Simulation summary

Task: estimate the RPBE on r²SCAN geometries result for the point defect $\mathrm{Co_{i}}$ in Hf (P6$_{3}$/mmc) (remark: not checked against measurements).
Answer: solution energy (against bulk Co) 1.21 eV

Q: What does ωB97M-V//ωB97X-D3(BJ) give for the gas-phase DEA reaction WOBr$_{3}$ + e⁻ → WOBr$_{2}$ + Br⁻ (remark: not checked against measurements; a ground state's spin is unsure)?
A: The thermochemical threshold energy at 0 K is -0.19 eV.

Task: estimate the HSE06 on r²SCAN geometries result for an In atom (bonded to 5 O at 2.06 to 2.24 Å) in amorphous In2O3 (defect-free, quenched sample 2) (remark: such values missed their lab check, which had only other elements; a learned potential made the glass).
Answer: quadrupole coupling C_Q of ¹¹⁵In 189 MHz

Task: estimate the r²SCAN+rVV10//rev-vdW-DF2 result for the reaction Ru(C2H5)Cp(CO)2* → Ru(C2H5)(CO)2* + (Cp)* on Ru(0001) precovered with 7.5 H per nm² (1.59 nm² cell) (remark: the same calculation in rev-vdW-DF2 missed its lab check on clean surfaces' barriers; DFT didn't follow the whole path; the clean surface's value is doubtful; it binds differently on the clean surface).
Answer: energy of the transition state less that on the clean surface, both relative to the gas 0.21 eV

Task: estimate the DFT-r2SCAN result for MoSi$_{2}$ (I4/mmm) (C11b structure, under a constant hydrostatic pressure of 4 GPa, in shear on (110) along [1-11], other stresses relaxed, stress and strain counted from the hydrostatic state).
Answer: lowest phonon frequency (over a small supercell's wavevectors without the translations, negative if imaginary, at 21% shear strain) 1.68 THz

Q: What does rev-vdW-DF2 give for the reaction Mo(NH)I3* → MoI3* + NH* on Mo/N-terminated β-Mo2N(001) (remark: this method missed its lab check; the program warned about an electronic state; only an estimate, as no saddle converged)?
A: The activation barrier from the adsorbed reactant is 0.94 eV.

Q: What does rev-vdW-DF2 give for a 5-atom Ti nanocluster on the CH$_{3}$-capped Si(111) surface, one CH$_{3}$ per top Si atom (lowest form found, unreacted with the surface) (remark: the same calculation in r2SCAN+rVV10 missed its lab check; may include a change of the surface itself; rests on an intact structure that is metastable against reacting with the surface)?
A: The energy per atom relative to the bulk metal is 2.46 eV, the binding energy per atom against free atoms (positive if bound) is 2.92 eV and the energy to split into adsorbed clusters of 3 and 2 atoms is 3.83 eV.

Task: estimate the DFT-r2SCAN result for the point defect $\mathrm{W_{Ni}}$ in NiSi$_{2}$ (Fm$\bar{3}$m) (remark: not checked against measurements; the real crystal may never be dilute in its defects; may not be converged with the cell's size).
Answer: formation energy relative to that of W's most stable site (extreme Ni-rich limit, where a native defect costs no energy) 0.00 eV, formation energy relative to that of W's most stable site (extreme Si-rich limit, where a native defect costs no energy) 0.00 eV and formation energy relative to that of W's most stable site (chemical potentials midway between their two extremes) 0.00 eV

Task: estimate the r²SCAN+rVV10 result for a free-standing (0001) film of 6 cation layers cut from α (corundum, R-3c) Ga2O3 (indexed on a 5.0 × 5.0 × 13.4 Å cell, with 1 H2O taken up on each face per 22 Å² cell) (remark: the same calculation in HSE06 missed its lab check; sensitive to the arrangement of H; the k-mesh can miss a band edge).
Answer: ionisation energy (from the bulk band edge, mean of both faces) 8.01 eV

Task: estimate the HSE06 on r²SCAN geometries result for an O atom (bonded to 1 In, 2 Ga and 1 Zn; 3.56 Å from the defect) at interstitial H (charge +1; as a hydroxyl; nearest metals Ga at 2.4 Å, Zn at 2.5 Å, Ga at 3.2 Å, In at 3.3 Å and In at 3.6 Å) in In-Ga-Zn oxide (amorphous, 1:1:2 metal atomic ratio) (remark: such values missed their lab check; a learned potential made the glass).
Answer: quadrupole coupling C_Q of ¹⁷O 2.32 MHz

Task: estimate the LAK on r²SCAN geometries result for an O atom (bonded to 2 In and 1 Ga; 3.42 Å from the defect) at interstitial H (charge -1; as a hydroxyl; nearest metals Ga at 2.4 Å, Zn at 2.5 Å, Ga at 2.8 Å, Ga at 2.9 Å and In at 3.0 Å) in amorphous In-Ga-Zn oxide (In:Ga:Zn = 4:2:3) (remark: such values missed their lab check; a learned potential made the glass; it may ionize in a larger cell; metals trap two of the electrons, and in HSE06 such forms are almost never as stable as charge +1; includes a lasting rearrangement of the glass).
Answer: quadrupole coupling C_Q of ¹⁷O 3.94 MHz

Q: What does scalar-relativistic CCSD(T) give for the isolated neutral Br–Nb diatomic system (lowest electronic state found, spin-unrestricted) (remark: less sure, as one determinant describes the pair poorly; unlike r2SCAN's)?
A: The net number of unpaired spins (1.8 Å apart) is 2.